Simulation summary

formula	functional	remark	reaction energy (each species adsorbed separately) [eV]
loss of one Cl atom from adsorbed SiHCl3 to the Mo(321) surface, leaving SiHCl2* and Cl*	rev-vdW-DF2	not checked against measurements	-3.59
loss of one F atom from adsorbed SiFCH3 to the Ir(111) surface, leaving SiCH3* and F*	RPBE//rev-vdW-DF2	not checked against measurements	1.05